Simulation summary

Calculations on gaseous AlH2(AsH3)⁻ (singlet, anion of: (arsine)dihydridoaluminium) with ωB97X-D3(BJ) yield a Al-H distance (center to ligand) of 1.681 Å, a Al-As distance of 2.616 Å, a smallest As-Al-H angle of 84 degrees, a largest As-Al-H angle of 86 degrees and a H-Al-H angle of 98 degrees.

With LDA + Kubo-Greenwood on PBEsol geometries, we obtain for randomly located tantalum vacancy defects (V_Ta) in tantalum nitride [#187] (Ta-site fraction 12%, overall site fraction 5.9/100, no phonons, direction-averaged) (remark: not checked against measurements; unreliable and perhaps mostly an artifact, as the method gives even the perfect crystal a sizable resistivity; the host has few or slow carriers, so it may be off severalfold) a residual resistivity of 519 μΩ cm and a residual resistivity per defect concentration of 88 μΩ cm per % of sites.

Calculations on the reaction Al(CH3CH(CH2)CH3)2(dmap)* → Al(CH3CH(CH2)CH3)2* + dmap* on Al/Ni-terminated NiAl(110) (dmap: 1-dimethylamino-2-propoxide) with RPBE//rev-vdW-DF2 (remark: this method puts whole depositions too far uphill) yield a reaction energy (each species adsorbed separately) of 0.35 eV.

With PBEsol, we obtain for a Ti-on-Ni substitution in Ni2Al3 [#164] (remark: not checked against measurements) a formation energy relative to that of Ti's most stable site (extreme Ni-rich limit, where a native defect costs no energy) of 2.31 eV, a formation energy relative to that of Ti's most stable site (extreme Al-rich limit, where a native defect costs no energy) of 1.39 eV and a formation energy relative to that of Ti's most stable site (chemical potentials midway between their two extremes) of 1.85 eV.

With ωB97M-V//PBE0-D3(BJ), we obtain for the gas-phase reaction CH3CHNC(CH3)NC(CH2)CH3 → CH3C(CH2)NCCH3 + CH3CHN (remark: not checked against measurements) a reaction enthalpy at 298 K of 330.1 kJ/mol.

With harmonic transition-state theory on optB88-vdW//rev-vdW-DF2, we obtain for H elimination from cyclo[CH2CHCHCHCH2CHCHCH]* to give cyclo[CH2CHCHCHCHCHCHCH]* + H* on the Si-terminated (011) face of PtSi (b < a < c) (remark: the same calculation in rev-vdW-DF2 missed its lab check on barriers) a log10 of the forward rate constant in s⁻¹ (200 °C) of 5.1, a log10 of the forward rate constant in s⁻¹ (300 °C) of 6.5, a log10 of the forward rate constant in s⁻¹ (400 °C) of 7.4 and a log10 of the backward rate constant in s⁻¹ (300 °C, per site at unit coverages) of 7.1.

With r2SCAN, we obtain for an O atom (bonded to 1 In and 3 Zn; 2.40 Å from the defect) at interstitial H (charge -1; as a hydroxyl; nearest metals Zn at 2.3 Å, Zn at 2.5 Å, Zn at 2.6 Å, In at 2.9 Å and Zn at 2.9 Å) in amorphous In-Ga-Zn oxide (In:Ga:Zn = 1:1:2) (remark: such values missed their lab check; a learned potential made the glass; it may ionize in a larger cell; metals trap two of the electrons, and in HSE06 such forms are almost never as stable as charge +1; includes a lasting rearrangement of the glass) a quadrupole coupling C_Q of ¹⁷O of 1.50 MHz and a field-gradient asymmetry η of 0.80.

With r2SCAN+rVV10, we obtain for Si-substituted ZrO2 (monoclinic, P21/c) with a Si cation fraction of 3.12% (no applied stress, one SQS realization with cell contents Zr31SiO64) a mean static permittivity (at fixed strain) of 19.2, a lowest principal static permittivity (at fixed strain) of 16.1, a middle principal static permittivity (at fixed strain) of 19.8 and a highest principal static permittivity (at fixed strain) of 21.7.

Calculations on the reaction of HCl with GaCl2(H2O)–PH2 (model compound for GaP) that cleaves the Ga–P linkage in aqueous solution (with 3 extra waters treated explicitly, 1 mol L⁻¹ preassembled etchant, metal first coordinates the incoming group) with r2SCAN-D4/SMD//B3LYP-D4 (remark: this method missed its lab check; in ωB97M-V/SMD it lies below a neighboring minimum, so is no barrier from that side; includes the metal's uptake of water; the metal may hold too few waters) yield a Gibbs energy of the third transition state relative to the separated reactants (Ga-P breaks, 25 °C) of -13.1 kJ/mol.

Calculations on an O atom (bonded to 4 In at 2.10 to 2.33 Å) in amorphous In-Ga-Zn oxide (In:Ga:Zn = 4:1:1) (defect-free, quenched sample 2) with LAK on r2SCAN geometries (remark: such values missed their lab check; a learned potential made the glass; the sign means little, as η is near 1) yield a quadrupole coupling C_Q of ¹⁷O of 2.13 MHz.

Calculations on the reaction O-H* + MgCp2 → O-Mg(C5H5)* + CpH (first ligand exchange) on Si(100)-(2×1):OH,H (1 OH + 1 H per dimer, all OH on one side of the row) (1.18 nm² surface cell) with r2SCAN+rVV10 (remark: not checked against measurements) yield a reaction energy (from the separated reactants to the separated products) of -0.79 eV, a reaction energy (from the separated reactants to the adsorbed products, before desorption) of -0.92 eV and a desorption energy of the gaseous product of 0.13 eV.

Calculations on Hf_ad on free-standing ML 2H-MoTe2 with r2SCAN+rVV10 (remark: the same atoms are lower as another defect; not checked against measurements) yield a binding energy of the free neutral atom to the sheet (positive if bound) of 2.16 eV.

Calculations on the etch step (*O)3SiF + HF(g) → (*O)2SiF2 + *OH (HF breaking the Si-O back bond, with a neighbouring group of the surface as the proton's relay) on OH-terminated α-cristobalite SiO2(101) (4.9 single silanols/nm²) (surface unit cell of 1.63 nm²) with r2SCAN+rVV10 (remark: this method missed its lab check on barriers) yield an activation barrier (from the adsorbed state) of 1.82 eV, a transition-state energy (relative to the separated reactants) of 1.15 eV and a reverse barrier of 0.94 eV.

With RPA+rSE@PBEsol//r2SCAN+rVV10, we obtain for AlCl3/AlN(10-10), clean surface (1.08 intact molecules per nm²) (remark: not checked against measurements; counts from the monomer, though the vapour can be largely dimers; at best metastable, as a reacted form is lower in r2SCAN+rVV10) an adsorption energy (negative if bound) of -4.05 eV.

Calculations on a neutral Cd atom interacting with a neutral Os atom in vacuum (unrestricted formalism, lowest electronic state obtained) with scalar-relativistic r2SCAN yield an expectation value of S² (2.6 Å apart) of 6.07.

With HSE06 on r2SCAN+rVV10 geometries, we obtain for rutile TiO2 with 1 Ti replaced by Al and 1 by Ta in a supercell of 8 formula units ((110) layer lattice-matched by strain to RuO2, lowest in energy of the arrangements tried, Cm space group) (remark: not checked against measurements; for one orientation of the dopants) a calculated band gap of 3.64 eV.

Calculations on B3-type Al0.83Sc0.17N with La at 12.5% cation-site occupancy (no applied stress, one SQS realization with cell contents Al34Sc8La6N48) with PBEsol (remark: not checked against measurements) yield a lattice constant a of 4.591 Å.

With transition-state theory on rev-vdW-DF2//r2SCAN+rVV10, we obtain for the reaction [C5H7O2]* + RuO4 → [C5H7O2]O2RuO2* at a full inhibitor layer of acetylacetone (enol) (bound by Hacac + NH2* → C5H7O2* + NH3; 3.4 per nm²), less one molecule per cell, on a-Si3N4 with 4.3 NH2/nm² and 4.3 NH/nm² (1.16 nm² slab cell, gas phase at 10 Pa) (remark: not checked against measurements; an unconfirmed saddle; its edge-sharing tetrahedra may be unusually reactive; one patch of a glass that a learned potential made; the slab has a lower form; with estimated vibrations) a Arrhenius activation energy of the reaction from the adsorbed state (250 °C) of 0.28 eV, a log10 of the rate constant of the reaction from the adsorbed state in s⁻¹ (250 °C) of 9.1, a log10 of the reverse rate constant in s⁻¹ (250 °C) of 0.8 and a log10 of the forward rate per site in s⁻¹, ignoring the reverse reaction (250 °C) of 1.5.

Calculations on the reaction SiH3CH2CHCH2* → SiH2CH2CHCH2* + H* on Si-terminated IrSi(011) (axes b < a < c) with harmonic transition-state theory on r2SCAN+rVV10//rev-vdW-DF2 (remark: the same calculation in rev-vdW-DF2 missed its lab check on barriers; a pose with a barely broken bond is lower; it probably has a faster way to split) yield a log10 of the forward rate constant in s⁻¹ (200 °C) of 9.5, a log10 of the forward rate constant in s⁻¹ (300 °C) of 9.9 and a log10 of the forward rate constant in s⁻¹ (400 °C) of 10.1.

With optB88-vdW//r2SCAN+rVV10, we obtain for the reaction AlCl3 → AlCl2* + Cl* at a full inhibitor layer of butanethiol (bound by BuSH → C4H9* + S* + ½ H2; 2.7 per nm²) on clean W(110) surface (1.48 nm² surface unit cell) (remark: not checked against measurements; an unconfirmed saddle; the inhibitors move aside, over an unknown barrier) a transition-state energy (relative to the separated reactants) of -1.49 eV and an activation barrier (from the adsorbed state) of 0.32 eV.

With r2SCAN+rVV10, we obtain for ilmenite-structured LaAlO3 (under stress-free conditions) (remark: not checked against measurements; the ilmenite-type cell is probably only metastable; the ilmenite-type cell's phonons weren't tested) an energy relative to the perovskite phase of 1627.4 meV per formula unit.

Calculations on the reaction Ru(CH2CHCHCH2)* → Ru(CH2CHCHCH)* + H* on Ru(10-11) with harmonic transition-state theory on RPBE//rev-vdW-DF2 yield a log10 of the forward rate constant in s⁻¹ (200 °C) of 9.8, a log10 of the forward rate constant in s⁻¹ (300 °C) of 10.3, a log10 of the forward rate constant in s⁻¹ (400 °C) of 10.6 and a log10 of the backward rate constant in s⁻¹ (300 °C, per site at unit coverages) of 7.3.

Calculations on Ge(100)-(2×1) with one H on each dimer atom and adsorbed TaCl5 (0.78 intact molecules per nm²) with rev-vdW-DF2//r2SCAN+rVV10 (remark: not checked against measurements) yield an adsorption energy (negative if bound) of -0.75 eV.

With HSE06 (partly with r2SCAN force constants) + T-matrix and Boltzmann transport, we obtain for Mo on B's site in BN [F-43m] (charge +1, 2 unpaired electrons, no free-carrier scattering, 1e20 defects/cm³) (remark: the same calculation in r2SCAN missed its lab check on dopants that give free carriers; the defect's scattering is probably a little low; leaves out scattering by the defect's spin or reorientation; from a small supercell, whose images affect the defect strongly) a mean phonon-defect scattering rate from the force-constant change alone (3 THz) of 0.61 ns⁻¹, a mean phonon-defect scattering rate from the force-constant change alone (4 THz) of 2.3 ns⁻¹, a mean phonon-defect scattering rate from the force-constant change alone (6 THz) of 20 ns⁻¹, a mean phonon-defect scattering rate from the force-constant change alone (8 THz) of 210 ns⁻¹, a mean phonon-defect scattering rate from the force-constant change alone (12 THz) of 170 ns⁻¹ and a mean phonon-defect scattering rate from the force-constant change alone (16 THz) of 120 ns⁻¹.

Calculations on gaseous MoS⁻ (anion of: molybdenum monosulfide) with ωB97M-V//ωB97X-D3(BJ) yield a ground-state spin multiplicity of 6.

With r2SCAN+rVV10, we obtain for the reaction OH(surface) + HCl(g) → Cl(surface) + H2O(g) on amorphous HfO2 surface with a starting OH density of 6.7 nm⁻², of which 3.3 nm⁻² has been replaced by chlorine (surface unit cell of 1.20 nm²) (remark: not checked against measurements; a rebuilt layer, which a real surface needn't reach; one patch of a glass that a learned potential made) a mean reaction energy (from zero up to this coverage) of -0.41 eV and a mean reaction energy (from 1.7 per nm² up to this coverage) of -0.29 eV.

Calculations on an isolated pair of neutral Si and S atoms (lowest electronic state found, relative to the separate atoms) with scalar-relativistic LDA (remark: not checked against measurements) yield an interaction energy (0.4 Å apart) of 1090.7 eV, an interaction energy (0.45 Å apart) of 800.9 eV, an interaction energy (0.5 Å apart) of 589.3 eV, an interaction energy (0.6 Å apart) of 336.4 eV, an interaction energy (0.7 Å apart) of 205.5 eV and an interaction energy (0.8 Å apart) of 132.4 eV.

With scalar-relativistic r2SCAN, we obtain for a neutral Ti atom interacting with a neutral Rb atom in vacuum (unrestricted formalism, lowest electronic state obtained) a net number of unpaired spins (1.3 Å apart) of 3, a net number of unpaired spins (1.4 Å apart) of 3, a net number of unpaired spins (1.5 Å apart) of 3, a net number of unpaired spins (1.6 Å apart) of 3, a net number of unpaired spins (1.8 Å apart) of 3 and a net number of unpaired spins (2 Å apart) of 3.

With optB88-vdW//r2SCAN+rVV10, we obtain for the reaction O-H* + Mo(NtBu)2(NMe2)2 → O-Mo(NtBu)(NHtBu)(NMe2)2* (Mo(NtBu)2(NMe2)2 = bis(tert-butylimido)bis(dimethylamido)molybdenum) on amorphous TiO2 with 4.1 OH/nm² (1.46 nm² surface unit cell) (remark: not checked against measurements; one patch of a glass that a learned potential made) a reaction energy (from the separated reactants to the adsorbed products) of -2.41 eV.

With scalar-relativistic r2SCAN, we obtain for a neutral Ag atom interacting with a neutral Re atom in vacuum (unrestricted formalism, lowest electronic state obtained) a net number of unpaired spins (0.4 Å apart) of 4, a net number of unpaired spins (0.45 Å apart) of 2, a net number of unpaired spins (0.5 Å apart) of 2, a net number of unpaired spins (0.6 Å apart) of 4, a net number of unpaired spins (0.7 Å apart) of 2 and a net number of unpaired spins (0.8 Å apart) of 2.

Calculations on tetragonal HfO2 in P42/nmc with non-compensating O vacancies at 4.69% of the O sites (σ = 0, Hf32O61 supercell) with LDA (remark: not checked against measurements) yield a shortest edge of the pseudocubic cell of 4.993 Å, a middle edge of the pseudocubic cell of 4.995 Å and a longest edge of the pseudocubic cell of 5.092 Å.

With r2SCAN ΔSCF on r2SCAN+rVV10 geometries, we obtain for a surface Ir atom (bonded to H and 9 Ir, and to Si of the adsorbate; 0.1 Å above the adsorbate-free surface's top heavy atom; one of 3 alike) beside reacted SiH3(NEt2) (split into C4H10NSi (on Ir) and 3 × H (on Ir)) on bare Ir(111) (coverage 0.98 per nm²) (remark: its lab check passed, but had no case like this; other products may be lower) a core-level Ir 4f7/2 binding energy (from the Fermi level, calibrated to one measured line) of 60.49 eV, a core-level Ir 4f7/2 binding-energy shift (relative to the substrate's own line) of -0.32 eV, an initial-state part of the Ir 4f7/2 shift (relative to the substrate's own line) of -0.49 eV and a final-state (screening) part of the Ir 4f7/2 shift (relative to the substrate's own line) of 0.17 eV.